Calculations on tetragonal Sc4HfCu intermetallic (No. 123) with r²SCAN yield an electrical resistivity at 300 K of 102.7 μΩ·cm.

Calculations on CaAg2La (Fm-3m) (on the lattice of CaMg2La) with PBEsol yield an electrical resistivity at 300 K of 43.8 μΩ·cm.

Calculations on YCuIn3 (I4mm) with r²SCAN yield an electrical resistivity at 300 K of 18.8 μΩ·cm.

With r²SCAN, we obtain for Mg2PtSi (P63/mmc) an electrical resistivity at 300 K of 12.5 μΩ·cm.

Calculations on hexagonal yttrium scandium copper silicide Y3Sc3CuSi2 (No. 189) with PBEsol (remark: doubtful) yield an electrical resistivity at 300 K of 216.6 μΩ·cm.

With r²SCAN, we obtain for tetragonal Y3Ru2Cd intermetallic (No. 123) (same cell size and shape as Y3Ru2In) an electrical resistivity at 300 K of 15.5 μΩ·cm.

Calculations on tetragonal W2Rh2CuAl3 intermetallic (No. 99) with r²SCAN yield an electrical resistivity at 300 K of 50.9 μΩ·cm.

With r²SCAN, we obtain for ZrPd6Sb (P4/mmm) an electrical resistivity at 300 K of 45.2 μΩ·cm.

With r²SCAN, we obtain for Pt (Fm-3m) (+2.25% biaxial strain in the (111) plane) an electrical resistivity at 300 K of 11.4 μΩ·cm. When unstrained Pt (Fm-3m) is measured, the resistivity is 10 μΩ cm (293 K, wire).

Calculations on hexagonal Y3RhIn2Al3 intermetallic (No. 189) with PBEsol yield an electrical resistivity at 300 K of 26.9 μΩ·cm.

Calculations on monoclinic Nb4CN (No. 12) with r²SCAN yield an electrical resistivity at 300 K of 21.2 μΩ·cm.

Calculations on tetragonal MoNi intermetallic (No. 123) with r²SCAN yield an electrical resistivity at 300 K of 16.2 μΩ·cm.

With PBEsol, we obtain for hexagonal calcium palladium silver phosphide Ca2PdAgP2 (No. 187) (same cell size and shape as Ca2PdCuP2) an electrical resistivity at 300 K of 14.0 μΩ·cm.

Calculations on tetragonal PtCaSiN (No. 129) with PBEsol yield an electrical resistivity at 300 K of 33.3 μΩ·cm.

With r²SCAN, we obtain for ZrWNb2 (Fm-3m) an electrical resistivity at 300 K of 28.3 μΩ·cm.

Calculations on hexagonal SnNb4C2P (No. 187) with PBEsol yield an electrical resistivity at 300 K of 20.6 μΩ·cm.